DFT results

Compound & Symmetry & Theory & Result \\
\hline
AlTe & P63/mmc & r2SCAN+rVV10 & volume per atom 31.4 Å^3/atom \\
TlCr2Te4 (thallium chromium telluride) & C2/m & phonons alone in PBEsol, with the spins held in order, at 300 K & electron-phonon resistivity ρe-ph at room temperature 78.37 micro-ohm cm; phonon-limited electron mean free path at room temperature 9.6 nm \\
Li2CaSiS4 & I-42m & TASK & calculated bandgap energy 4.00 eV \\
PbSb2O6-type strontium metaantimonate(2-1-12) surface & P-31m & r²SCAN & E_surf 1.08 J/m2 \\